First-principles data

| Formula | System | Method | Remark | Change in Griffith work of interfacial separation per solute atom (Rice-Wang, negative if embrittling), solute on the TiN fracture surface [eV] |
|---|---|---|---|---|
| Pd segregant at the Ti-terminated Ru(0001)/TiN(111) coincidence interface | one solute per 1.01 nm² of interface, lattice-matched at 16:13 surface cells with a 13.9° twist, mismatch strain of 0.3% and 0.3% taken up by TiN | RPBE | the same calculation in r2SCAN missed its lab check; an idealized interface, with no sites tried inside the TiN; the conductor would break within itself first | -0.92 |